Formula	Space group	Functional	Result
Lu₃S₈Y	P1, no. 1	DSH	calculated smallest direct gap 3.496 eV
rock-salt GaTe	Fm-3m	DFT-r2SCAN	density of states within about 0.2 eV of the Fermi level 0.393 states/eV per atom; mean Fermi velocity 11.47 10⁵ m/s